Simulation summary

We ran r2SCAN+U on BaCeF6 (Cmme, orthorhombic) and found that its shear modulus is 15 GPa and its Young's modulus is 41 GPa.
When SrGe2O5 (P-1, triclinic) is calculated with HSE06, the volume is 12.0 Å³/atom.